With Boltzmann equation in the hybrid HSE06, with Bi's mass set to 121.8, we obtain for BiInMg2N4 [Pmn21] (temperature: 300, grain: 20, mass of: Bi, mass: 121.8) a κl,avg (grain size 20 nm, T = 300 K, BTE/HSE06, mass of one species changed) of 6.94 W/(m K).

Calculations on O16Sr2Zr7 [R-3] (temperature: 300, grain: 20, mass of: Sr, mass: 40.1) with Boltzmann equation in the hybrid HSE06, with Sr's mass set to 40.1 yield a κl,avg (grain size 20 nm, T = 300 K, BTE/HSE06, mass of one species changed) of 2.72 W/(m K).

With Boltzmann equation in the hybrid HSE06, with Be's mass set to 65.4, we obtain for ZnBeSe2 [I-42d] (temperature: 300, grain: 20, mass of: Be, mass: 65.4) a κl,avg (grain size 20 nm, T = 300 K, BTE/HSE06, mass of one species changed) of 4.26 W/(m K).

Calculations on orthorhombic lanthanum lutetium oxide (temperature: 300, grain: 20, mass of: Lu, mass: 27.0) with Boltzmann equation in the hybrid HSE06, with Lu's mass set to 27 yield a κl,avg (grain size 20 nm, T = 300 K, BTE/HSE06, mass of one species changed) of 1.81 W/(m K).